DFT results

bare (111)-oriented rhodium surface, surface Rh atom (bonded to 9 Rh, and to Si of the adsorbate; level with the adsorbate-free surface's top heavy atom) beside intact adsorbed SiH(NMe2)3, coverage 1.01 per nm² | r²SCAN on r²SCAN+rVV10 geometries (remark: partly dissociated, with a bond stretched by over 18%; at best metastable, as a reacted form is lower) | Bader charge of Rh (ground state): -0.46 e | Bader charge of Rh (with the core hole, counting its charge): -0.51 e